Computed values

Mg2ScBiO6 (space group #146)
functional: PBEsol
elastic stiffness c33: 226.0 GPa
elastic stiffness c44: 83.21 GPa
Poisson's ratio (Voigt–Reuss–Hill average): 0.271
vL (polycrystal): 6.638 km/s
polycrystalline transverse sound velocity: 3.721 km/s
elastic Debye temperature θD: 545.7 K

Cu3Au-type PdCu3, -3% strain along [111], no Poisson relaxation
functional: WC
DOS within ~0.2 eV of EF: 0.351 states/eV per atom
⟨vF⟩: 7.115 10⁵ m/s
strain energy: 10.77 meV per atom
uniaxial tensile stress (negative in compression): -9.675 GPa

macedonite (lead titanium oxide), +2.25% shear, axes [110] and [001]
functional: HISS
computed electronic band gap: 3.81 eV

K3GaP2 (space group #15)
functional: HSE06
electron effective mass: 0.34 mₑ

chalcopyrite AuInS2
functional: HSE06
computed electronic band gap: 0.33 eV

CuAl3As2Te2 (space group #115)
functional: PBEsol
remark: doubtful
average high-frequency dielectric constant: 10.20
orientationally averaged refractive index in the long-wavelength limit: 3.194

barium titanium oxide (BaTiO3) (space group #38)
functional: PBEsol
electron effective mass: 0.71 mₑ
expt.: BaTiO3 (phase not stated): electron mass 10 m_e (smallest effective mass, slightly oxygen-deficient)

molybdenum digermanide (MoGe2) (space group #180)
functional: r²SCAN
a: 4.806 Å
lattice parameter c: 6.765 Å
density ρ: 8.882 g/cm³
mean nearest-neighbour (NN) spacing: 2.647 Å
shortest Mo–neighbor distance in the first coordination shell: 2.648 Å
maximum first-shell Mo–neighbour separation r_max: 2.776 Å
expt.: MoGe2 (β, MoSi2 type, I4/mmm): density 8.91 g/cm³ (calculated from X-ray cell)

MgIrF6 (space group #148)
functional: r²SCAN
bulk modulus: 32 GPa

H3GaNF3 (space group #39), (010) in-plane biaxial strain of +0.75%
functional: GLLB-SC
remark: doubtful
orientationally averaged effective hole mass (harmonic average): 6.061 mₑ

Fe2Pt3Ni3 (space group #8)
functional: r²SCAN
a: 17.00 Å
cell length b: 2.678 Å
lattice parameter c: 4.580 Å
density ρ: 13.95 g/cm³
mean nearest-neighbour (NN) spacing: 2.521 Å
lattice parameter β (conventional cell): 94.68 deg

K2ZrPoO6 (space group Fm-3m)
functional: r²SCAN
Poisson's ratio (Voigt–Reuss–Hill average): 0.226
vL (polycrystal): 7.072 km/s
polycrystalline transverse sound velocity: 4.208 km/s
elastic Debye temperature θD: 575.4 K